Formula & System & Theory & Remark & Result \\
\hline
bare C54-TiSi2(001) & tetrakis(dimethylamido)hafnium adsorbed on a full inhibitor layer of trimethoxy(propyl)silane (bound by Si(nPr)(OMe)3 → SiC5H13O2* + CH3O*; 1.3 per nm²), less one molecule per cell,, 1.57 nm² cell, gas at 10 Pa & transition-state theory on optB88-vdW//r2SCAN+rVV10 & not checked against measurements; the slab has a lower form; with estimated vibrations & log10 of the equilibrium fractional coverage by the intact molecule, ignoring reactions (250 °C) 0.0 \\
an isolated pair of neutral Ge and Cd atoms & lowest electronic state found, the interaction energy over the bare nuclei's repulsion & scalar-relativistic r2SCAN & not checked against measurements & screening function (1.4 Å apart) 0.00176; screening function (1.5 Å apart) 0.00121; screening function (1.6 Å apart) 0.000819; screening function (1.8 Å apart) 0.000341; screening function (2 Å apart) 9.36e-05; screening function (2.2 Å apart) -3.09e-05 \\
five-coordinate site of ScF$_{3}$(100) & reaction Sc* + 3 F* + TMEDA(g) → Sc vacancy + ScF3(TMEDA)(g) (TMEDA = tetramethylethylenediamine) at a top Sc atom (originally bonded to 5 F), surface unit cell of 1.62 nm² & rev-vdW-DF2//r2SCAN+rVV10 & not checked against measurements; the vacancy's form may be peculiar to r2SCAN+rVV10 & overall reaction energy per atom removed 2.88 eV \\
Gd-doped layered hexagonal GaN (8.33% of cation sites, layers held flat) & ε$_{xx}$ = ε$_{yy}$ = +2% referred to the wurtzite phase's (0001) plane, one SQS realization, Ga$_{44}$Gd$_{4}$N$_{48}$ & DFT-PBEsol & not checked against measurements & energy relative to the wurtzite film 399.3 meV per formula unit \\